* Tl₃HSe₂O₈ (#12): r²SCAN + SOC spin splitting of the valence band 0.00 meV, VB spin-splitting coefficient α 0.00 eV Å, SOC-induced conduction-band spin splitting 0.00 meV, SOC-induced spin-splitting parameter α (conduction band) 0.00 eV Å
* In₂AgF₇ (#166): r²SCAN + SOC spin splitting of the valence band 0.00 meV, VB spin-splitting coefficient α 0.00 eV Å, SOC-induced conduction-band spin splitting 0.00 meV, SOC-induced spin-splitting parameter α (conduction band) 0.00 eV Å